LAK gives Al$_{8}$CoPtNi$_{2}$ (C2/m, #12) (remark: doubtful: it includes the strain energy of another functional's geometry) an energy of mixing from Al4PtNi and Al4CoNi in the Cmmm structure of 32.81 meV/atom.